DFT results

## CaSiO2(OH)2 (Cc)
DD-r2SCANH results
excess of the least direct gap over the band gap by DD-r2SCANH: 0.10 eV

## tetragonal germanium disulphide (I-42d)
DD-r2SCANH with spin-orbit coupling results
excess of the least direct gap over the band gap by DD-r2SCANH: 0.33 eV

## monoclinic Rb5K5Cd3O8 (Cm)
DD-r2SCANH with spin-orbit coupling results
excess of the least direct gap over the band gap by DD-r2SCANH: 0.02 eV

## tetragonal Cs2LiBr3 (I-4m2)
DD-r2SCANH with spin-orbit coupling results
excess of the least direct gap over the band gap by DD-r2SCANH: 0.00 eV

## CaCu2S2 (P-3m1)
DD-r2SCANH with spin-orbit coupling results
excess of the least direct gap over the band gap by DD-r2SCANH: 0.00 eV

## AuPS4 (P-1)
DD-r2SCANH with spin-orbit coupling results
excess of the least direct gap over the band gap by DD-r2SCANH: 0.48 eV

## brownmillerite Sr2ScGaO5
DD-r2SCANH with spin-orbit coupling results
excess of the least direct gap over the band gap by DD-r2SCANH: 0.00 eV

## hexagonal SrP (P-62m)
DD-r2SCANH with spin-orbit coupling results
excess of the least direct gap over the band gap by DD-r2SCANH: 0.74 eV

## orthorhombic RaLu2O4 (Cmcm)
DD-r2SCANH with spin-orbit coupling results
excess of the least direct gap over the band gap by DD-r2SCANH: 0.04 eV

## orthorhombic Ba2VO3N (Pnma)
DD-r2SCANH with spin-orbit coupling results
excess of the least direct gap over the band gap by DD-r2SCANH: 0.15 eV

## cubic LiCu3TiS4 (P-43m)
DD-r2SCANH with spin-orbit coupling results
excess of the least direct gap over the band gap by DD-r2SCANH: 0.47 eV

## In3GaP4 (I-42m)
DD-r2SCANH with spin-orbit coupling results
excess of the least direct gap over the band gap by DD-r2SCANH: 0.00 eV

## Si(OH)4 (I41/a)
DD-r2SCANH results
excess of the least direct gap over the band gap by DD-r2SCANH: 0.42 eV

## monoclinic Li3Sc(BO3)2 (P21/c)
DD-r2SCANH results
excess of the least direct gap over the band gap by DD-r2SCANH: 0.05 eV

## tetragonal Ra2HfO4 (I4/mmm)
DD-r2SCANH with spin-orbit coupling results
excess of the least direct gap over the band gap by DD-r2SCANH: 0.03 eV

## monoclinic KNO (C2/m)
DD-r2SCANH results
excess of the least direct gap over the band gap by DD-r2SCANH: 0.13 eV

## rhombohedral AlSi4C4N (R3m)
DD-r2SCANH results
excess of the least direct gap over the band gap by DD-r2SCANH: 1.42 eV

## Si3O4F4 (I-42d)
DD-r2SCANH results
excess of the least direct gap over the band gap by DD-r2SCANH: 0.00 eV

## tetragonal NaLi2GaP2 (P-4m2)
DD-r2SCANH with spin-orbit coupling results
excess of the least direct gap over the band gap by DD-r2SCANH: 0.00 eV

## cubic rubidium magnesium trifluoride
DD-r2SCANH with spin-orbit coupling results
excess of the least direct gap over the band gap by DD-r2SCANH: 0.04 eV

## tetragonal KPdPS4 (P42/mnm)
DD-r2SCANH with spin-orbit coupling results
excess of the least direct gap over the band gap by DD-r2SCANH: 0.00 eV

## triclinic La3CI6 (P-1)
DD-r2SCANH with spin-orbit coupling results
excess of the least direct gap over the band gap by DD-r2SCANH: 0.01 eV

## orthorhombic LaYO2I2 (Pmma)
DD-r2SCANH with spin-orbit coupling results
excess of the least direct gap over the band gap by DD-r2SCANH: 0.00 eV

## orthorhombic SrScAlO4 (Pnma)
DD-r2SCANH with spin-orbit coupling results
excess of the least direct gap over the band gap by DD-r2SCANH: 0.00 eV

## Ba2NH (R-3m)
DD-r2SCANH with spin-orbit coupling results
excess of the least direct gap over the band gap by DD-r2SCANH: 0.28 eV

## cubic BaZrO3 (Pm-3m)
DD-r2SCANH with spin-orbit coupling results
excess of the least direct gap over the band gap by DD-r2SCANH: 0.22 eV

## AuI (P42/ncm)
DD-r2SCANH with spin-orbit coupling results
excess of the least direct gap over the band gap by DD-r2SCANH: 0.48 eV

## Mg(NO3)2 (Pa-3)
DD-r2SCANH results
excess of the least direct gap over the band gap by DD-r2SCANH: 0.00 eV

## TlLaSe2 (Fd-3m)
DD-r2SCANH with spin-orbit coupling results
excess of the least direct gap over the band gap by DD-r2SCANH: 0.45 eV

## rhombohedral PIN (R3)
DD-r2SCANH with spin-orbit coupling results
excess of the least direct gap over the band gap by DD-r2SCANH: 0.00 eV

## hexagonal LiLa3SnS7 (P63)
DD-r2SCANH with spin-orbit coupling results
excess of the least direct gap over the band gap by DD-r2SCANH: 0.23 eV

## trigonal Mg5CdS6 (P31m)
DD-r2SCANH with spin-orbit coupling results
excess of the least direct gap over the band gap by DD-r2SCANH: 0.00 eV